Calculated properties

Calculations on AlGa$_{2}$P$_{2}$Sb (Cm) (+2% biaxial strain in the (100) plane) with DFT-PBEsol yield an elastic strain energy of 8.402 meV/atom and an average of the two in-plane principal stresses (tension taken as positive) of 2.911 GPa.

Calculations on Au$_{2}$HgSiS$_{3}$Te (Cm) (+2.25% biaxial strain in the (001) plane) with DFT-r2SCAN yield an elastic strain energy of 2.224 meV/atom and an average of the two in-plane principal stresses (tension taken as positive) of 0.568 GPa.